tetragonal SiS$_{2}$ (I$\bar{4}$2d), W incorporated on the Si sublattice, 1/8 substitution; r2SCAN0; computed HOMO-LUMO gap 2.095 eV
Al$_{2}$Cu, thin (010)-oriented layer, around 8 Å thick, {110} surface in the parent cubic setting, substitutional Ru on the outermost Cu sites; DFT-r2SCAN (remark: doubtful); D(E) averaged from about 0.2 eV below to about 0.2 eV above E$_{F}$ 0.347 states/eV per atom
BaAgAlGe$_{2}$ (I$\bar{4}$m2); HISS; D(E) averaged from about 0.4 eV below to about 0.4 eV above E$_{F}$ 0.208 states/eV per atom
LuSeO$_{3}$F (P2$_{1}$/m), (010) face, 13.8-Å-thick slab; r2SCAN+rVV10 (remark: doubtful: the cells may differ in a second way, such as a distortion that only some of them made, so their differences needn't come from the stated change); surface energy per unit area 0.60 J m-2
scheelite-type LiBiF$_{4}$, (101) face, 9.6-Å-thick slab; SCAN+rVV10 (remark: doubtful: it includes the strain energy of another functional's geometry); surface energy per unit area 0.74 J m-2
MgY$_{2}$Al (P4/mmm), Ga incorporated on the Al sublattice, 1/8 substitution; DFT-r2SCAN; unit-cell parameter a 5.196 Å; unit cell dimension c 3.719 Å; average bond length at the dopant site (8 nearest neighbors) 3.170 Å; relative change in volume per atom -0.280 %
BaMnCoP$_{2}$ (I$\bar{4}$m2), (100) face, 3.8-Å-thick slab; DFT-HSE06; computed E$_{gap}$ 0.00 eV
Ti$_{4}$AgAl$_{5}$ (P4/mmm), neutral vacancy on the Ti sublattice (site 2 of 2), 40-atom supercell; DFT-PBEsol; D(E) averaged from about 0.4 eV below to about 0.4 eV above E$_{F}$ 0.703 states/eV per atom
CaLa$_{3}$Pt$_{2}$ (Pmc2$_{1}$), neutral vacancy on the La sublattice (site 1 of 3), 24 atoms per supercell, pure elements as reference; DFT-r2SCAN; defect formation energy 1.51 eV
Ag8Sn3 (C2/m), (100) surface, 13.6 Å film; HISS (remark: doubtful: it includes the strain energy of another functional's geometry); surface energy per unit area 0.79 J m-2
Sc$_{3}$Zn$_{4}$Al$_{2}$ (C2/m); DFT-HSE06; D(E) averaged from about 0.2 eV below to about 0.2 eV above E$_{F}$ 0.509 states/eV per atom
NpO2 (Fm-3m), Ta substituting for Np, 1 in 8; DFT-PBEsol; unit-cell parameter a 5.290 Å; average bond length at the dopant site (8 nearest neighbors) 2.144 Å; relative change in volume per atom -2.076 %
ordered CuIn$_{0.25}$Ga$_{0.25}$Al$_{0.5}$S$_{2}$ (Amm2); revM06; computed E$_{gap}$ 3.78 eV
Ti$_{5}$Al$_{2}$CN$_{2}$ (R$\bar{3}$m), neutral vacancy on the N sublattice, 40 atoms per supercell, pure elements as reference; DFT-HSE06 (remark: doubtful: it includes the strain energy of another functional's geometry); defect formation energy 3.62 eV
B2 PdCu (Pm$\bar{3}$m); WC; D(E) averaged from about 0.4 eV below to about 0.4 eV above E$_{F}$ 1.115 states/eV per atom
ErH3O3 (P63/m, No. 176); optPBE-vdW (remark: not the ground state); largest local spin magnetic moment μ$_{spin}$ 2.880 μ_B
NbCuSe$_{2}$ (P6$_{3}$mc), (11$\bar{2}$0) face, 5.3-Å-thick slab; DFT-HSE06 (remark: doubtful: it includes the strain energy of another functional's geometry); surface energy per unit area 0.84 J m-2
TiNbMoCo (F$\bar{4}$3m), Ni incorporated on the Co sublattice, 1/8 substitution; DFT-PBEsol (remark: doubtful); net spin magnetisation per cell 0.000 μ_B; largest local spin magnetic moment μ$_{spin}$ 0.000 μ_B; near-E$_{F}$ spin polarization 5.61 %
HfScZnAl$_{3}$ (R3m); DFT (LDA); D(E) averaged from about 0.4 eV below to about 0.4 eV above E$_{F}$ 0.624 states/eV per atom; ΔH$_{mix}$ relative to Sc$_{2}$ZnAl$_{3}$ (R$\bar{3}$m) and Hf$_{2}$ZnAl$_{3}$ (R$\bar{3}$m) 20.35 meV per atom
TiIr$_{2}$In (P4/mmm); r2SCAN+rVV10; cell volume per atom 15.7 A^3/atom
damiaoite (PtIn$_{2}$), (311) face, 3.8-Å-thick slab; r2SCAN+SOC (remark: doubtful: it includes the strain energy of another functional's geometry); surface energy per unit area 1.10 J m-2
Al$_{2}$GeSe (I$\bar{4}$2d), (110) face, 8.1-Å-thick slab; DFT-r2SCAN; mean nearest-neighbour distance 2.440 Å; slab thickness between the outermost nuclei 6.928 Å; closest atom–atom distance 2.408 Å
CsSnSb (P6$_{3}$mc), Si incorporated on the Sb sublattice, 1/8 substitution; DFT-HSE06 (remark: doubtful: it includes the strain energy of another functional's geometry); substitutional energy 1.52 eV
SnPt4Se10 (P-3m1); HISS; D(E) averaged from about 0.4 eV below to about 0.4 eV above E$_{F}$ 0.050 states/eV per atom